DFT results

When gaseous ZnH(SiH3) (name: hydrido(silyl)zinc) is calculated with binary-encounter-Bethe (BEB) theory on Hartree-Fock orbitals with an ωB97M-V threshold (remark: not checked against measurements), the total electron-impact ionization cross section at 70 eV is 7.91 Å², the total electron-impact ionization cross section at 100 eV is 7.47 Å², the total electron-impact ionization cross section at 200 eV is 5.86 Å², the total electron-impact ionization cross section at 500 eV is 3.58 Å² and the total electron-impact ionization cross section at 1000 eV is 2.25 Å². We ran LAK ΔSCF on r2SCAN geometries on an In atom (with a share of the trapped electrons; neighbours O at 2.10, 2.25 and 2.25 Å; nearest metal Zn at 2.67 Å; 2.65 Å from the defect) at interstitial H (charge -1; as a hydroxyl; nearest metals Zn at 2.5 Å, In at 2.5 Å, In at 2.5 Å, In at 2.7 Å and Zn at 2.9 Å) in amorphous In-Ga-Zn oxide (In:Ga:Zn = 4:2:3) (remark: not checked against measurements; a learned potential made the glass; it may ionize in a larger cell; metals trap two of the electrons, and in HSE06 such forms are almost never as stable as charge +1; without the cell's charged background, about 0.2 eV higher per unit of positive charge) and found that its core-level In 3d binding-energy shift (relative to its element's mean in the defect-free film) is -0.49 eV. We ran ωB97M-V//ωB97X-D3(BJ) on free-electron attachment to gas-phase Ge(OH) producing the atomic germanium anion and neutral OH (remark: not checked against measurements) and found that its thermochemical threshold energy at 0 K is 3.05 eV. We ran scalar-relativistic r2SCAN on the scandium–manganese neutral-atom pair in isolation (putative electronic ground state) and found that its energy of the next electron configuration found above the lowest (0.2 Å apart) is 0.08 eV, its energy of the next electron configuration found above the lowest (0.25 Å apart) is 0.42 eV, its energy of the next electron configuration found above the lowest (0.4 Å apart) is 0.79 eV, its energy of the next electron configuration found above the lowest (0.45 Å apart) is 0.32 eV, its energy of the next electron configuration found above the lowest (0.5 Å apart) is 0.06 eV and its energy of the next electron configuration found above the lowest (0.7 Å apart) is 0.90 eV. We ran harmonic transition-state theory on optB88-vdW//rev-vdW-DF2 on the reaction SiH2Br* → SiH2* + Br* on Si-terminated ZrSi2(021) (axes c < a < b) (remark: the same calculation in rev-vdW-DF2 missed its lab check on barriers) and found that its log10 of the forward rate constant in s⁻¹ (200 °C) is 8.1, its log10 of the forward rate constant in s⁻¹ (300 °C) is 8.9, its log10 of the forward rate constant in s⁻¹ (400 °C) is 9.5 and its log10 of the backward rate constant in s⁻¹ (300 °C, per site at unit coverages) is 3.8. We ran HSE06 on r2SCAN+rVV10 geometries on AlN (wurtzite), Ca content 8.33% and Zr content 8.33% of cation sites ((0001) epitaxial film, +1% biaxial strain, alloy modeled by one Al₄₀Ca₄Zr₄N₄₈ SQS) (remark: this method missed its lab check) and found that its calculated band gap (counting any defect levels) is 3.45 eV. We ran HSE06 on ZnO (wurtzite), Na content 4.17% and In content 4.17% of cation sites (zero stress, one Zn₄₄Na₂In₂O₄₈ special quasirandom structure (SQS)) (remark: this method missed its lab check) and found that its calculated band gap (counting any defect levels) is 2.37 eV. When surface decomposition of SiClF* to SiCl* + F* on the Si termination of Mo₃Si(110) is calculated with harmonic transition-state theory on rev-vdW-DF2 (remark: this method missed its lab check on barriers), the log10 of the forward rate constant in s⁻¹ (200 °C) is 5.6, the log10 of the forward rate constant in s⁻¹ (300 °C) is 6.8, the log10 of the forward rate constant in s⁻¹ (400 °C) is 7.7 and the log10 of the backward rate constant in s⁻¹ (300 °C, per site at unit coverages) is 7.6. We ran PBEsol on HSE06 geometries on a missing B atom (v_B) in c-BN (charge 0, spin 3/2, about Td symmetry, nucleus: B with 4 N at 1.52 to 1.58 Å, 1.52 Å from the atom with the most spin, mean of 12 alike) and found that its isotropic ¹¹B hyperfine coupling a is -4.14 MHz, its axial ¹¹B hyperfine coupling b (A∥ = a + 2b) is 0.91 MHz and its net spin on the atom (in its Voronoi cell) is 0.001 electrons. When the reaction NiCl₂(g) + e⁻ → NiCl⁻(g) + Cl(g) is calculated with B2GP-PLYP-D3(BJ)//ωB97X-D3(BJ) (remark: not checked against measurements; a ground state's spin is unsure), the thermochemical threshold energy at 0 K is 2.61 eV. We ran HSE06 ΔSCF on r2SCAN+rVV10 geometries on an O atom (bonded to Mo, and to Hf of the surface) of intact adsorbed MoO2Cl2 on bare monoclinic HfO2(001) (coverage 0.95 per nm²) (remark: not checked against measurements; the surface is metastable, as it has a lower form; partly dissociated, with a bond stretched by over 18%; at best metastable, as a reacted form is lower; a bond of the surface opens) and found that its core-level O 1s binding-energy shift (relative to O bonded to Mo in gaseous MoO2Cl2) is -2.06 eV. We ran GGA-PBEsol on a single In adatom on bare ZrN(100) (unreacted with the surface) (remark: the same calculation in r2SCAN+rVV10 missed its lab check) and found that its binding energy against the free atom (positive if bound) is 2.36 eV. We ran harmonic transition-state theory on optB88-vdW//rev-vdW-DF2 on the reaction Co(CH3C(O)CHC(CH2)O)(acac)* → Co(acac)* + CH3C(O)CHC(CH2)O* on Si-terminated CoSi2(111) (acac: acetylacetonate) (remark: the same calculation in rev-vdW-DF2 missed its lab check on barriers; the barrier may be too low, as DFT didn't follow the whole path; the barrier may be far too high, as the path may not begin at the reactant's lowest pose) and found that its log10 of the forward rate constant in s⁻¹ (200 °C) is 9.9, its log10 of the forward rate constant in s⁻¹ (300 °C) is 10.4, its log10 of the forward rate constant in s⁻¹ (400 °C) is 10.8 and its log10 of the backward rate constant in s⁻¹ (300 °C, per site at unit coverages) is 5.2. We ran ωB97M-V/SMD//B3LYP-D4 on the aqueous oxidation of the Si-H bond of Si(OH)3-H by peracetic acid (3 further explicit waters, etchant at 1 mol/L, multistep oxidation) (remark: this method missed its lab check) and found that its electronic energy of the reactant complex relative to the separated reactants is -51.5 kJ/mol, its electronic energy of the first transition state relative to the separated reactants (Si-O forms and H transfer) is 10.6 kJ/mol, its electronic energy of the first intermediate relative to the separated reactants (adduct) is -3.0 kJ/mol, its electronic energy of the second transition state relative to the separated reactants (2 H transfers) is 3.1 kJ/mol, its electronic energy of the second intermediate relative to the separated reactants (adduct) is -16.5 kJ/mol and its electronic energy of the product complex relative to the separated reactants is -504.0 kJ/mol. When polar orthorhombic (Pca21) Hf0.5Zr0.5O2 with Ga on 6.25% of the cation sites and compensating vacancies on 1.56% of the O sites ((001) film at -1% biaxial strain, one quasi-random Hf15Zr15Ga2O63 cell, lowest unconstrained path found for polarization reversal in 32 formula units) is calculated with HSE06 on r2SCAN+rVV10 geometries, the calculated band gap (at the transition state) is 5.13 eV. We ran RPBE-D3//r2SCAN+rVV10 on CF₂ on clean hexagonal La₂O₃(0001) (adsorbed as the whole molecule, 0.83 per square nanometre) (remark: not checked against measurements; at best metastable, as a reacted form is lower in r2SCAN+rVV10) and found that its adsorption energy (negative if bound) is -1.36 eV. We ran r2SCAN+rVV10 on Zr(NMe2)4 adsorbed on Si0.5Ge0.5(100), with OH on each dimer's Si and H on its Ge, on alternate sides of the row (adsorbed as the whole molecule, 0.82 per square nanometre) (remark: one random arrangement of the alloy; at best metastable, as a reacted form is lower in r2SCAN+rVV10) and found that its deformation energy of the surface is 2.18 eV, its deformation energy of the adsorbate is 1.05 eV, its interaction energy of the deformed adsorbate and surface is -4.46 eV and its nonlocal dispersion term of the adsorption energy is -0.78 eV. When CHCH₂CH₂C(a) → CCH₂CH₂C(a) + H(a) on the Ir(111) facet is calculated with rev-vdW-DF2 (remark: this method missed its lab check; the saddle has no imaginary mode on a rigid slab), the activation barrier from the adsorbed reactant is 0.01 eV. When a Si dangling bond (backed by one Ge, one O and one Si) (charge +1; 1.0 Å into the Si0.5Ge0.5 from the interface; nearest its centre are Si at 0.0 Å, O at 1.6 Å and Si at 2.3 Å) in a stack of SiO2 on Si0.5Ge0.5(001) strained to Si is calculated with PBEsol on HSE06 geometries (remark: atoms' shifts narrowly missed their lab check; one small model of the interface; the alloy is an ordered stand-in), the initial-state Si 2p binding-energy shift caused by the defect (one atom 3.9 Å from the defect's centre) is 0.29 eV, the initial-state O 1s binding-energy shift caused by the defect (one atom 3.9 Å from the defect's centre) is 0.30 eV, the initial-state O 1s binding-energy shift caused by the defect (mean over 2 atoms 4.0 Å from the defect's centre) is 0.28 eV and the initial-state Ge 2p binding-energy shift caused by the defect (one atom 4.0 Å from the defect's centre) is 0.27 eV. When the reaction SiH3CH3* → CH3* + SiH3* on Si-terminated IrSi(011) (axes b < a < c) precovered with 3.2 (Cp) per nm² (1.57 nm² cell) is calculated with optB88-vdW//rev-vdW-DF2 (remark: not checked against measurements), the reaction energy (each species adsorbed separately) is -1.20 eV. We ran HSE06 (partly with r2SCAN force constants) + T-matrix and Boltzmann transport on H at an interstitial site (Hᵢ) in zinc-blende GaAs (1E20 defects/cc, defect charge -1, free-carrier scattering off) (remark: the same calculation in r2SCAN missed its lab check on dopants that give free carriers; the defect's scattering is probably a little low; from a small supercell, whose images affect the defect strongly) and found that its mean phonon-defect scattering rate (0.5 THz) is 0.038 ns⁻¹, its mean phonon-defect scattering rate (1 THz) is 0.90 ns⁻¹, its mean phonon-defect scattering rate (1.5 THz) is 17 ns⁻¹, its mean phonon-defect scattering rate (2 THz) is 79 ns⁻¹, its mean phonon-defect scattering rate (3 THz) is 42 ns⁻¹ and its mean phonon-defect scattering rate (4 THz) is 96 ns⁻¹. We ran PBE0-D3(BJ)//ωB97X-D3(BJ) on the gas-phase dissociative ionization e⁻ + Mo(cod)(CO)2 → Mo(cod)(CO) + CO⁺ + 2 e⁻ (cod: 1,5-cyclooctadiene) (remark: not checked against measurements) and found that its thermochemical threshold energy at 0 K is 16.05 eV. When Ge-substituted brookite TiO₂ (4 Ge replacing Ti per 8 formula units) (single SQS, zero stress, space group P1) is calculated with HSE06 on r2SCAN+rVV10 geometries (remark: not checked against measurements; the brookite cell's phonons weren't tested), the calculated band gap is 4.24 eV. We ran RPBE on rescaled rev-vdW-DF2 geometries on outward diffusion of N at the ferromagnetic Co(0001) surface (2.1 N atoms/nm², from its most stable site 2.15 to 4.3 Å deep to that up to 2.15 Å deep) and found that its overall barrier (without zero-point energy) is 1.39 eV. We ran rev-vdW-DF2 on a single carbon solute atom on a substitutional site 3.0 Å below the (100) surface of molybdenum (optimized geometry has C off its nominal site) and found that its height of C above the clean surface's top atoms is -4.24 Å, its displacement of C from the lattice site is 1.21 Å, its distance from C to the nearest Mo is 2.14 Å, its Bader charge of C is -1.20 e and its largest displacement of a host atom is 0.19 Å. We ran ωB97M-V/C-PCM//B3LYP-D4 on the aqueous GeH₂(SiH₃)-OH + HCl reaction (Ge–O cleavage, SiGe cluster model) (reactants plus 3 explicit H2O, preformed etchant complex conc. 1 M, associative mechanism) (remark: this method missed its lab check) and found that its Gibbs energy of the reactant complex relative to the separated reactants (25 °C) is 6.2 kJ/mol, its Gibbs energy of the first transition state relative to the separated reactants (Ge-Cl forms and 2 H transfers, 25 °C) is 22.1 kJ/mol, its Gibbs energy of the intermediate relative to the separated reactants (adduct, 25 °C) is -12.4 kJ/mol and its Gibbs energy of the product complex relative to the separated reactants (25 °C) is -14.6 kJ/mol. When an O atom (bonded to 1 Ga and 2 Zn; to 1 Ga and 3 Zn without the defect; 1.47 Å from the defect) at interstitial H (charge +1; as a hydroxyl; nearest metals Zn at 2.3 Å, Zn at 2.3 Å, Zn at 2.7 Å, Zn at 2.7 Å and Ga at 2.8 Å) in a-In–Ga–Zn–O with cation ratio In:Ga:Zn = 2:1:3 is calculated with LAK on r2SCAN geometries (remark: such values missed their lab check; a learned potential made the glass), the quadrupole coupling C_Q of ¹⁷O is 4.19 MHz. We ran r²SCAN on a Ga substitutional (Ga_Si) in diamond cubic Si (#227) (defect charge of -1) and found that its displacement of Ga from the lattice site is 0.00 Å. We ran LC-ωPBE-D3(BJ)/SMD//B3LYP-D4 on aqueous-phase splitting of the Ga(OH)₂(H₂O)-OIn(OH)₂(H₂O) cluster at its Ga-O linkage by HCl (model for IGZO, ITO and other In, Ga, Zn or Sn oxides) (3 additional explicit water molecules, 1 M preassociated etchant, incoming ligand binds to the metal first) (remark: this method missed its lab check; the vibrations don't confirm a saddle; includes the metal's uptake of water; the metal may hold too few waters; forms with a further bridge, which can be much lower, were left out) and found that its Gibbs energy of the first transition state relative to the separated reactants (Ga-Cl forms, 25 °C) is -63.3 kJ/mol. When the gas-phase Si(OCH₃)₃(CH₂CH₂CH₃)···SiH₃NHSiH₃ reactant complex leading to Si(OCH₃)₂(N(SiH₃)₂)(CH₂CH₂CH₃) + CH₃OH (singlet; second reactant: a molecular model of an imide bridge; surface modeled: silicon nitride) is calculated with ωB97X-D3(BJ), the Si-O distance (bond that the reaction breaks) is 1.65 Å, the Si-O Mayer bond order (bond that the reaction breaks) is 1.12, the H-N distance (bond that the reaction breaks) is 1.02 Å, the H-N Mayer bond order (bond that the reaction breaks) is 0.89, the Si-N distance (bond that the reaction forms) is 3.78 Å and the Si-N Mayer bond order (bond that the reaction forms) is 0.00. When H adsorbed on free-standing monolayer 1T-PtS₂ is calculated with HSE06 (remark: such sites, shapes and spins missed their lab check), the net spin moment (charge +1) is 0.0 μB, the distance from the H atom to its nearest neighbour, S (charge +1) is 1.35 Å, the height of the H atom above the sheet's outer atomic plane (charge +1) is 1.27 Å, the Bader charge of the H atom (charge +1) is 0.09 e, the net spin moment (charge 0) is 1 μB and the distance from the H atom to its nearest neighbour, S (charge 0) is 1.36 Å. When butanal adsorbed on amorphous TiO2 with 4.1 OH per nm² (1.46 nm² cell) is calculated with transition-state theory on HSE06-D3(BJ)//r2SCAN+rVV10 (remark: not checked against measurements; one patch of a glass that a learned potential made), the Arrhenius activation energy of molecular desorption (250 °C) is 1.11 eV, the log10 of the rate constant of molecular desorption in s⁻¹ (150 °C) is 4.5, the log10 of the rate constant of molecular desorption in s⁻¹ (250 °C) is 7.1, the log10 of the rate constant of molecular desorption in s⁻¹ (350 °C) is 8.8 and the log10 of the rate constant of molecular desorption in s⁻¹ (450 °C) is 10.0.